formula & system & method & remark & segregation energy from the ninth atomic layer to the top atomic layer (negative if favourable) [eV] & segregation energy from the ninth atomic layer to the second atomic layer (negative if favourable) [eV] & segregation energy from the ninth atomic layer to the third atomic layer (between the dimer rows) (negative if favourable) [eV] & segregation energy from the ninth atomic layer to the third atomic layer (under a dimer row) (negative if favourable) [eV] & segregation energy from the ninth atomic layer to the fourth atomic layer (between the dimer rows) (negative if favourable) [eV] & segregation energy from the ninth atomic layer to the fourth atomic layer (under a dimer row) (negative if favourable) [eV] \\
\hline
Si(001)-2x1:H & neutral Ge atom on Si's site, cell cross-section 2.36 nm² parallel to the surface & RPBE//r2SCAN+rVV10 & r2SCAN+rVV10 missed its lab check & 0.07 & -0.02 & -0.04 & 0.03 & -0.04 & 0.04 \\
Ge(001)-2x1:H & neutral As atom on Ge's site, cell cross-section 1.28 nm² parallel to the surface & rev-vdW-DF2//r2SCAN+rVV10 & r2SCAN+rVV10 missed its lab check & 0.06 & -0.15 & 0.02 & -0.16 & -0.02 & -0.08 \\
2×1-reconstructed silicon (001) surface passivated with hydrogen & neutral Sn atom on Si's site, calculated in a cell of 2.36 square nanometers & rev-vdW-DF2//r2SCAN+rVV10 & r2SCAN+rVV10 missed its lab check & -0.18 & -0.21 & -0.28 & 0.06 & -0.21 & 0.14 \\